PET-OMAD-S (machine-learned potential) gives Hf5TaC6 in C2/m a volume of 12.0 Å³/atom.
DFT-PBEsol gives Mg5Ag6In in Immm an enthalpy of formation of -0.23 eV per atom.
mBEEF gives TaIr2 in Fd-3m a volume of 15.3 Å³/atom.
DFT-HSE06 gives Ca2TaO3 in Immm a computed band gap Eg of 0.00 eV.
In the lab, TiCl2 (P-3m1) shows a density of 3.13 g/cm³ (298 K, printed as relative density). HSE06+D3 gives TiCl2 in Fmm2 a cell length a of 3.221 Å, a lattice parameter b of 12.82 Å, a lattice constant c of 5.568 Å, a mass density of 3.431 g/cm^3 and an average nearest-neighbor distance of 2.434 Å.
DFT-r2SCAN predicts that CsVAs2S7 in C2 has an enthalpy of formation of -0.60 eV per atom.
DFT-PBEsol predicts that K3TaSeTe3 in R3m (-1% [0001] uniaxial strain) has a direction-averaged hole mass mh (harmonic mean) of 0.645 m₀, an energy relative to the unstrained structure of 0.254 meV/atom and a uniaxial stress (tension positive) of -0.218 GPa.
DFT-PBEsol gives CsAlSe2O8 in P-3m1 (at 8 GPa) a median of the optical transition energies of 10.75 eV.